Computed values

- amorphous InGaZnO4 with a low mass density of 5.53 g cm⁻³, O atom (bonded to 1 In and 2 Ga; 2.76 Å from the defect) at an O vacancy (charge 0; the missing O was bonded to 2 In, 1 Ga and 1 Zn; nearest metals Ga at 1.4 Å, Zn at 1.6 Å, In at 2.5 Å, In at 2.9 Å and Ga at 3.1 Å): DFT (r2SCAN) (remark: such values missed their lab check; a learned potential made the glass) ¹⁷O C_Q 5.62 MHz, asymmetry η_Q of the quadrupole coupling tensor 0.68